Calculated properties

amorphous SiO2 with 4.1 OH per nm², band of the bend of OH bonded to Si (mixed with the Si-O stretch of OH bonded to Si; motion of the slab's own bonds; the lower in wavenumber of 2 such; one mode per cell) at the reacting site after the step O-H* + Si(nPr)(OMe)3 → O-Si(OMe)3* + C3H8, 1.5 nm² cell by GGA-PBEsol (remark: not checked against measurements; one small patch, and a learned potential made the glass; the product may have lower forms) => infrared intensity I⊥ (per cell, field perpendicular to the surface plane) 15 km/mol